LiOsCl6 (lithium osmium chloride) (R-3, No. 148); LDA; theoretical band-gap energy 0.0 eV
Ge9Sn (I-4, No. 82), +1.6% (001) biaxial strain; r2SCAN; average DOS within approximately ±0.2 eV of the Fermi level 0.005 states/eV per atom; energy relative to the unstrained structure 4.195 meV/atom; avg. in-plane stress (+ = tension) 1.883 GPa
CaAuGa3 (I4mm); r2SCAN; bulk modulus B_0 72 GPa
Ac2SiI2 (P-3m1, No. 164); rev-vdW-DF2 (remark: doubtful: the gap is so narrow that the bands may be inverted); directional harmonic mean hole mass ⟨1/m_h*⟩⁻¹ 0.408 m_e
Al2BAs3 (Imm2), +2.25% shear strain between [001] and [100]; DD-r2SCANH; theoretical band-gap energy 1.5 eV
Sr2OsBiO6 (R-3); LDA; magnetization M 0.3 Bohr magnetons per atom
Au2Ge (Fm-3m); PBEsol; C44 17.00 GPa; Poisson's ratio from the Hill-averaged bulk and shear moduli 0.441; longitudinal wave speed c_L in a polycrystal 3.121 km s⁻¹; v_t (polycrystal) 1.012 km s⁻¹; elastic Debye temperature θ_D 128.4 K
ZrRuMnAl intermetallic (F-43m, No. 216); TM; volume 15 A^3/atom